DFT results

GGA-PBE run on AlGaO₃ (space group Cm, No. 8), uniaxial [010] strain of +2% finished: effective mass of electrons = 0.30 m_0
DFT-LDA run on ordered Sn₀.₀₆₂₅Si₀.₄₃₇₅Ge₀.₅ (space group Cm, No. 8), -1.2% (100) biaxial strain (remark: doubtful: the gap is so narrow that the bands may be inverted) finished: effective mass of electrons = 0.27 m_0
mBJ run on AlGaIn₂S₅O (space group Cm, No. 8), uniaxial [010] strain of -2.4% finished: effective mass of electrons = 0.26 m_0
GGA-PBEsol run on ordered AlP₀.₅As₀.₂₅Sb₀.₂₅ (space group Pmm2, No. 25) finished: effective mass of electrons = 0.27 m_0
PW91 run on wurtzite tin monocarbide (space group P6₃mc, No. 186) finished: effective mass of electrons = 0.08 m_0
DFT-LDA run on Zn4Ta2O9 (space group P-3c1), -1% biaxial strain in the (0001) plane finished: effective mass of electrons = 0.55 m_0
GGA-PBE run on TaNbV2O10 (space group Pm), -2% uniaxial strain along [010] finished: effective mass of electrons = 2.12 m_0
GGA-PBE run on Pb4Sn3Te7 (space group C2/m), +3% uniaxial strain along [100] (remark: doubtful: the gap is so narrow that the bands may be inverted) finished: effective mass of electrons = 0.13 m_0
DFT-LDA run on lead monotelluride (PbTe) (space group Cmcm, No. 63) finished: effective mass of electrons = 0.17 m_0; vs measured: PbTe (halite, Fm-3m): electron mass 0.21 m_e (density-of-states)
r²SCAN run on delafossite CuAlO2 (space group R-3m) finished: effective mass of electrons = 0.72 m_0
PW91 run on ordered CdSe₀.₂₅Te₀.₇₅ (space group Cm, No. 8), -1.2% (100) biaxial strain finished: effective mass of electrons = 0.05 m_0
PBE+U run on ordered Mg₀.₅Zn₀.₅SnO₃ (space group R3, No. 146) finished: effective mass of electrons = 0.25 m_0
r²SCAN run on Zn₇S₆Se (space group Imm2, No. 44) finished: effective mass of electrons = 0.18 m_0
GGA-PBE run on ScTaO4 (space group P-4m2) (remark: doubtful) finished: effective mass of electrons = 0.68 m_0
rev-vdW-DF2 run on Sn₂NF (space group Pmn2₁, No. 31), uniaxial [100] strain of -3% (remark: doubtful: the gap is so narrow that the bands may be inverted) finished: effective mass of electrons = 0.23 m_0
GGA-PBEsol run on W3MoO12 (space group Pmm2) (remark: doubtful) finished: effective mass of electrons = 0.23 m_0
PW91 run on ordered WS₀.₅Se₁.₅, 2D slab finished: effective mass of electrons = 0.34 m_0
optB88-vdW run on Sr2HfTiO6 (space group P4/mmm), at 6 GPa (remark: doubtful) finished: effective mass of electrons = 0.65 m_0
GGA-PBE run on Cu₃Ag₃N₂ (space group P-4m2, No. 115), uniaxial [110] strain of -0.75% finished: effective mass of electrons = 0.62 m_0
GGA-PBEsol run on Ba3ZrHf2O9 (space group P4/mmm) finished: effective mass of electrons = 0.51 m_0
DFT-LDA run on InI, sheet finished: effective mass of electrons = 0.20 m_0
DFT-LDA run on spinel trigermanium tetranitride finished: effective mass of electrons = 0.19 m_0
GGA-PBE run on Na2WO4 (space group Fd-3m) finished: effective mass of electrons = 0.54 m_0
GGA-PBE run on Ge8SSe7 (space group Pm), +3% biaxial strain in the (001) plane, other dimensions held finished: effective mass of electrons = 0.26 m_0
GGA-PBE run on TiSi₃O₈ (space group P3m1, No. 156), keeping the GeSi₃O₈ lattice (remark: doubtful) finished: effective mass of electrons = 4.29 m_0
GGA-PBE run on gallium orthovanadate (GaVO₄) (space group Cmmm, No. 65), 5 GPa finished: effective mass of electrons = 0.72 m_0
r²SCAN run on pyrite-type magnesium ditelluride finished: effective mass of electrons = 0.51 m_0
GGA-PBEsol run on Al₂AgCuSe₄ (space group I-4, No. 82) finished: effective mass of electrons = 0.11 m_0
GGA-PBE run on Na₃Cl₂I (space group P-3m1, No. 164) finished: effective mass of electrons = 0.37 m_0
r²SCAN run on Cd₆SeSTe₄ (space group P3, No. 143), uniaxial [1-100] strain of -2.4% finished: effective mass of electrons = 0.10 m_0
GGA-PBEsol run on ordered ScGa₀.₅Al₀.₅O₃ (space group Cm, No. 8), +3.6% (100) biaxial strain finished: effective mass of electrons = 0.44 m_0
DFT-LDA run on NaLaZr2O6 (space group Cm) (remark: doubtful) finished: effective mass of electrons = 0.75 m_0